DFT results

HISS gives SrAgIn in P-62m, #189 a calculated E_gap of 0.00 eV.
WC gives HfZrSi2Se8 in I-4, #82 a density of states N(E) averaged over approximately E_F ± 0.4 eV of 0.169 states/eV per atom.
r²SCAN+rVV10 predicts that the UB12 (001) surface in Fm-3m, #225 (slab thickness = 3.7 Å) has a surface formation energy of 4.19 J/m^2.
DFT-PBEsol gives the Pb3CdSeTe3 (010) surface in Cm, #8 (slab thickness = 4.4 Å) a CBM depth below vacuum of 3.45 eV.
DFT-r2SCAN gives Sn substituting for Bi (site 2 of 2) in Pb3Bi2S6 in C2/m (25% Sn) an a-axis length of 13.41 Å, a length of lattice vector b of 4.111 Å, a c lattice constant of 21.13 Å, a mean dopant-site bond length (CN = 6) of 2.761 Å and a change in cell volume per atom of -1.194 %.
TASK predicts that a (110)-oriented slab of BaPdS2 (thickness ≈ 11 Å) has a VBM depth below vacuum of 3.13 eV.
vdW-DF2 predicts that Sc4InN3 in P63/mmc, #194 has a density of states N(E) averaged over approximately E_F ± 0.4 eV of 0.275 states/eV per atom.
DFT-HSE06 predicts that the (110) surface of In3P2Sb in Cmc21 (12.7 Å film) has a VBM depth below vacuum of 5.40 eV.
DFT-HSE06 gives a neutral Ta-site vacancy (V_Ta) (site 2 of 7) in Ta7NbC4 in P3m1, #156 (48-atom supercell, elemental reference states) (remark: doubtful: it includes the strain energy of another functional's geometry) a formation energy of 5.87 eV.
DFT-r2SCAN predicts that a neutral O-site vacancy (V_O) (2-fold site) in K3Mn2O8 in R-3m, #166 (26-atom supercell, elemental reference states) has a formation energy of 2.41 eV.
DFT (LDA) gives the Ni3Cu7 (010) surface in C2/m, #12 (slab thickness = 7.1 Å) an electron work function of 5.10 eV.
DFT-HSE06 predicts that Ag substituting for Pb (Ag_Pb) in a sheet of PbI2 (1 out of 12) has a total magnetization of the cell of 1 μB.